Computed values

Within r²SCANh, Sr2SeSO6 (Pm) is found to have a computed minimum direct band gap of 5.032 eV.